vapor-phase GeH₂ insertion into a bond of RhCl₃ producing Rh(GeH₂Cl)Cl₂
functional: ωB97X-D3(BJ)
Rh···Cl separation in the product after cleavage of this bond: 3.55 Å
BO_Mayer(Rh–Cl) of the broken bond in the product: 0.06
r(Rh–Ge) for the bond formed in the product: 2.39 Å
product Mayer bond order for the newly created Rh–Ge bond: 0.83
r(Ge–Cl) for the bond formed in the product: 2.14 Å
product Mayer bond order for the newly created Ge–Cl bond: 1.04